Computed values

A-type yttrium sesquioxide(10-11) surface (P-3m1), top layer half a plane of O, then Y, from the bulk band edges by HSE06 => electron affinity (EA) 1.10 eV; vs measured: Y2O3 (Ia-3): electron affinity 1.84 eV
GaNiBi2O6(0001) surface (R3), top layer Bi, then 3 O, from the bulk band edges by HSE06 => electron affinity (EA) 3.40 eV